We ran r²SCAN+rVV10 on InGe3Bi (space group P21/m) and found that its formation energy is 0.26 eV per atom. When melilite-type strontium zinc silicate is calculated with r²SCAN+rVV10, the formation energy is -3.06 eV per atom. When L12 Cu3Al is calculated with revTPSS, the formation energy is -0.18 eV per atom. In the lab, Cu3Al (phase not stated) shows a formation enthalpy of -16.8 kcal/mol (298 K). We ran DFT (PBEsol) on Ba7AlTa16O48 (space group No. 1) and found that its formation energy is -3.00 eV per atom. We ran r²SCAN+rVV10 on TiNbN2 (space group No. 123) and found that its formation energy is -1.60 eV per atom. When BaEu7Er8Te16 (space group No. 166) is calculated with r²SCAN+rVV10, the formation energy is -1.73 eV per atom. When potassium metathiosilicate (space group No. 2) is calculated with hybrid DFT (HSE06), the formation energy is -1.23 eV per atom. When GdWO4Cl (space group No. 12) is calculated with DFT (r2SCAN), the formation energy is -2.81 eV per atom. We ran DFT (r2SCAN) on Ni3Rh2 (space group No. 166) and found that its formation energy is 0.04 eV per atom. When AgAlO2 (space group Pna21) is calculated with DFT (r2SCAN), the formation energy is -2.10 eV per atom. We ran DFT (PBEsol) on ZrTaSb (space group I4/mmm) and found that its formation energy is -0.51 eV per atom. When HoGaO3 (space group No. 62) is calculated with DFT (r2SCAN), the formation energy is -3.04 eV per atom. We ran hybrid DFT (HSE06) on yttrium oxyorthogermanate (space group No. 15) and found that its formation energy is -3.04 eV per atom. We ran rev-vdW-DF2 on HgP (space group C2/m) and found that its formation energy is 0.13 eV per atom. We ran DFT (r2SCAN) on Sr2PdAl2 (space group No. 71) and found that its formation energy is -0.45 eV per atom. We ran DFT (r2SCAN) on D023 titanium trialuminide and found that its formation energy is -0.44 eV per atom. In the lab, TiAl3 (DO22, I4/mmm) shows a formation enthalpy of -146.4 kJ/mol (298 K).